Simulation summary

DFT-PBEsol run on barium ytterbium nickel oxide BaYb2NiO5, thin film exposing the (100) face, about 7 Å thick, with Mn for the outermost Ni (remark: doubtful) finished: electronic density of states near the Fermi level (within about 0.2 eV) = 2.062 states/eV per atom, spin polarisation of the electronic states near the Fermi level = -97.11 %, maximum local spin moment = 2.631 μ_B